Calculated properties

[LAK on r2SCAN geometries] amorphous InGaZnO4, O atom (bonded to 2 In, 1 Ga and 1 Zn; 2.74 Å from the defect) at interstitial H (charge +1; as a hydroxyl; nearest metals Ga at 2.5 Å, In at 2.7 Å, In at 2.8 Å, Ga at 3.1 Å and In at 3.1 Å) (remark: such values missed their lab check; a learned potential made the glass): quadrupole coupling C_Q of ¹⁷O = 1.89 MHz